Compound & Symmetry & System & experiment & Theory & Remark & Result \\
\hline
ilmenite cadmium metastannate & No. 148 & chromium incorporated on the tin sublattice (Cr_Sn), substituted fraction x = 1/8 & undoped CdSnO3 (ilmenite, R-3): band gap 3.07 eV & DD-r²SCANH & doubtful & calculated width of the largest electronic gap close to EF 2.606 eV \\
ordered Sb₂S₀.₅Se₁.₅Te & No. 8 & neutral tellurium vacancy (V_Te) (3-fold site), supercell size: 30 atoms & - & HSE06+D3 & doubtful: the cells may differ in a second way, such as a distortion that only some of them made, so their differences needn't come from the stated change & calculated width of the largest electronic gap close to EF 0.652 eV; calculated energy gap between occupied and unoccupied states 0.652 eV \\
KBr3 & R-3m & neutral Br vacancy (2-fold site), 32-atom cell & - & r²SCAN+D4 & - & calculated width of the largest electronic gap close to EF 2.288 eV; calculated energy gap between occupied and unoccupied states 0.000 eV \\
Al₂BInN₄ & No. 111 & neutral aluminum vacancy (V_Al), supercell size: 64 atoms & - & r²SCAN+D4 & - & calculated width of the largest electronic gap close to EF 1.451 eV; calculated energy gap between occupied and unoccupied states 0.070 eV \\
Cu₂MgSSiTe₃ & No. 8 & iodine incorporated on the tellurium sublattice (I_Te) (site 1 of 2), substituted fraction x = 1/12 & - & MGGAC & - & calculated width of the largest electronic gap close to EF 0.882 eV; calculated energy gap between occupied and unoccupied states 0.882 eV \\
La₂YLuO₆ (lanthanum yttrium lutetium oxide) & No. 14 & - & - & r²SCAN+rVV10 & - & calculated width of the largest electronic gap close to EF 4.779 eV; calculated energy gap between occupied and unoccupied states 4.779 eV \\
tusionite (B₂MnO₆Sn) & - & - & - & DFT-LDA & - & calculated width of the largest electronic gap close to EF 1.428 eV; calculated energy gap between occupied and unoccupied states 1.428 eV \\
tetragonal barium dioxide & No. 139 & aluminum incorporated on the oxygen sublattice (Al_O), substituted fraction x = 1/32 & - & DD-r²SCANH & doubtful: the run may have ended in a false, metastable or unconverged electronic or spin state & calculated width of the largest electronic gap close to EF 2.979 eV; calculated energy gap between occupied and unoccupied states 0.000 eV \\
Ti₃Ni₄As₄ (titanium nickel arsenide) & No. 121 & neutral helium in an interstitial position (Heᵢ), supercell size: 33 atoms & - & HSE & - & calculated width of the largest electronic gap close to EF 1.129 eV; calculated energy gap between occupied and unoccupied states 1.129 eV \\
Al₅In₂P₄Sb₃ & No. 8 & neutral phosphorus on the antimony site (P_Sb) (next to 3 Al and 1 In), supercell size: 70 atoms & - & DD-r²SCANH & - & calculated width of the largest electronic gap close to EF 1.283 eV; calculated energy gap between occupied and unoccupied states 1.283 eV \\
SnSi6Ge7 & Cm & C substituting for Ge (site 7 of 7), 1 in 21 & - & DD-r²SCANH & - & calculated width of the largest electronic gap close to EF 0.775 eV; calculated energy gap between occupied and unoccupied states 0.775 eV \\
ClN₃Pb & No. 11 & neutral nitrogen vacancy (V_N) (site 3 of 3), supercell size: 40 atoms & - & HSE & - & calculated width of the largest electronic gap close to EF 2.668 eV; calculated energy gap between occupied and unoccupied states 0.980 eV; total spin moment per cell 1 μB; maximum site-projected spin moment 0.174 μB \\
KCuSe (potassium copper selenide) & No. 194 & phosphorus incorporated on the selenium sublattice (P_Se), substituted fraction x = 1/8 & - & HLE16 & doubtful & calculated width of the largest electronic gap close to EF 1.595 eV \\
Cu₂GeTe₄Zn & No. 82 & bromine incorporated on the tellurium sublattice (Br_Te), substituted fraction x = 1/16 & - & HSE & - & calculated width of the largest electronic gap close to EF 0.361 eV; calculated energy gap between occupied and unoccupied states 0.000 eV \\
Al₂B₃N₅ & No. 44 & gallium incorporated on the boron sublattice (Ga_B) (site 2 of 2), 16.7% Ga doping & - & mTASK & - & calculated width of the largest electronic gap close to EF 4.366 eV; calculated energy gap between occupied and unoccupied states 4.366 eV \\
CsAgO & I4/mmm & Pb substituting for Ag, 1 in 12 & - & HSE12 & - & calculated width of the largest electronic gap close to EF 1.844 eV; calculated energy gap between occupied and unoccupied states 1.226 eV; total spin moment per cell 1 μB; maximum site-projected spin moment 0.077 μB \\